According to rev-vdW-DF2, an acetylacetonate (acac) overlayer on the Al-terminated NiAl(100) surface (1.49 nm² cell, acac: acetylacetonate) (remark: not checked against measurements; a forced packing, past saturation) has a mean formation energy per adsorbate (4.0 per nm², against CH4(g), H2O(g) and H2(g)) of 2.79 eV. At the optB88-vdW//rev-vdW-DF2 level, surface-bound CH3O on the (100) facet of iridium (A = 1.19 nm²) (remark: at best metastable in rev-vdW-DF2; a forced packing, past saturation) shows a mean formation energy per adsorbate (11.8 per nm², against CH4(g), H2O(g) and H2(g)) of 1.59 eV. At the RPBE//rev-vdW-DF2 level, an adlayer of iPr-amd on Al/Cu-terminated θ-CuAl2(101) (1.88 nm² cell, iPr-amd: N,N'-diisopropylacetamidinate) (remark: not checked against measurements) shows a mean formation energy per adsorbate (0.5 per nm², against CH4(g), NH3(g) and H2(g)) of 8.28 eV, a mean formation energy per adsorbate (1.1 per nm², against CH4(g), NH3(g) and H2(g)) of 8.43 eV and a mean formation energy per adsorbate (1.6 per nm², against CH4(g), NH3(g) and H2(g)) of 8.66 eV. At the optB88-vdW//rev-vdW-DF2 level, surface-bound CH3O on the (100) facet of rhodium (A = 1.16 nm²) shows a mean formation energy per adsorbate (8.6 per nm², against CH4(g), H2O(g) and H2(g)) of 0.82 eV and a mean formation energy per adsorbate (10.3 per nm², against CH4(g), H2O(g) and H2(g)) of 1.07 eV. At the optB88-vdW//rev-vdW-DF2 level, acac adlayer on mixed Al/Ru-terminated RuAl(110) (1.77 nm² cell, acac: acetylacetonate) (remark: not checked against measurements; a forced packing, past saturation) shows a mean formation energy per adsorbate (3.9 per nm², against CH4(g), H2O(g) and H2(g)) of 4.33 eV. According to optB88-vdW//rev-vdW-DF2, atomic nitrogen on η2-CuAl(001) with Al/Cu termination, b < c < a axis convention (A = 1.23 nm²) (remark: not checked against measurements; the surface itself rearranges; at best metastable in rev-vdW-DF2; may be far too high, as forms that rebuild the surface were set aside) has a mean formation energy per adsorbate (10.6 per nm², against N2(g)) of -0.89 eV. According to r²SCAN+rVV10//rev-vdW-DF2, an adlayer of Cp on Al-terminated D023-ZrAl3(110) (A = 2.45 nm²) (remark: not checked against measurements) has a mean formation energy per adsorbate (0.4 per nm², against CH4(g) and H2(g)) of 5.60 eV, a mean formation energy per adsorbate (0.8 per nm², against CH4(g) and H2(g)) of 5.60 eV, a mean formation energy per adsorbate (2.0 per nm², against CH4(g) and H2(g)) of 5.64 eV, a mean formation energy per adsorbate (2.4 per nm², against CH4(g) and H2(g)) of 5.70 eV, a mean formation energy per adsorbate (2.9 per nm², against CH4(g) and H2(g)) of 5.77 eV and a mean formation energy per adsorbate (3.3 per nm², against CH4(g) and H2(g)) of 5.89 eV. According to r²SCAN+rVV10//rev-vdW-DF2, a layer of adsorbed C2H5 on aluminum-terminated Ni2Al3 (10-11) (A = 1.21 nm²) (remark: not checked against measurements; a forced packing, past saturation) has a mean formation energy per adsorbate (9.1 per nm², against CH4(g) and H2(g)) of 1.52 eV and a mean formation energy per adsorbate (9.9 per nm², against CH4(g) and H2(g)) of 1.76 eV.